Within r2SCAN on HSE06 geometries, C on O's site next to Nb on Hf's site in monoclinic HfO2 (P21/c) (charge -2, spin 1/2, on the O site with 4 Hf at a mean 2.20 Å, about C1 symmetry, nucleus: Hf with 6 O at 2.08 to 2.29 Å and 1 C at 2.17 Å, 3.88 Å from the atom with the most spin) (remark: hardly checked against measurements for such a metal; the isotropic part lacks core polarization) is found to have a ¹⁷⁷Hf Fermi contact hyperfine interaction of 10.3 MHz and an axial part (A∥ − A_iso)/2 of the ¹⁷⁷Hf hyperfine tensor of 0.65 MHz.